{"formula": "InRhO3", "sg": "Pnma", "xc": "HSE", "theoretical band gap [eV]": 2.19}
{"formula": "CsGaS2-mC16", "xc": "evGW0", "theoretical band gap [eV]": 5.39}
{"formula": "eulytite (Bi4Si3O12)", "xc": "r²SCAN", "formation energy [eV per atom]": -2.18}
{"formula": "Sc5Se6S2 (0 0 1)", "sg": "#4", "xc": "r2SCAN+rVV10", "surface energy [J/m²]": 0.48}